DFT results

Cs3Na2SnP3 (space group Cmce) by r²SCAN+rVV10 (remark: without LO-TO splitting) => maximum zone-center phonon frequency (no LO-TO splitting) 304 1/cm
TlIn3S5 (space group C2/m), free holes by r²SCAN+SOC => Seebeck coefficient α for a doping density of 1e+18/cm³ at 600 K 702 μV/K, Seebeck coefficient α for a doping density of 1e+19/cm³ at 600 K 504 μV/K, Seebeck coefficient α for a doping density of 1e+20/cm³ at 600 K 309 μV/K, Seebeck coefficient α for a doping density of 1e+21/cm³ at 600 K 143 μV/K